When dissolved W in TiSi (Pnma) (rich limits set by the pure elements or spontaneous vacancies, ignoring other compounds) is calculated with PBEsol on r2SCAN geometries (remark: not checked against measurements; this route is in doubt), the equilibrium activation energy of diffusion as an interstitial, from its most stable site (Ti-rich) is 5.31 eV and the equilibrium activation energy of diffusion as an interstitial, from its most stable site (Si-rich) is 7.02 eV.
When Mn impurity in tantalum(III) nitride (TaN) (P-62m, No. 189) (element-rich limits at μ_i = μ_i(pure element) or where a vacancy formation energy reaches zero, other compounds neglected) is calculated with optB86b-vdW on r2SCAN geometries (remark: not checked against measurements; may not be converged with the cell's size; this route is in doubt), the equilibrium activation energy of diffusion as an interstitial, from its most stable site (Ta-rich) is 5.90 eV and the equilibrium activation energy of diffusion as an interstitial, from its most stable site (N-rich) is 8.58 eV.
When Sb impurity in nickel monosilicide (NiSi) (Pnma, No. 62) (element-rich limits at μ_i = μ_i(pure element) or where a vacancy formation energy reaches zero, other compounds neglected) is calculated with RPBE on r2SCAN geometries (remark: not checked against measurements), the equilibrium activation energy of diffusion as an interstitial, from its most stable site (Ni-rich) is 5.47 eV and the equilibrium activation energy of diffusion as an interstitial, from its most stable site (Si-rich) is 4.55 eV.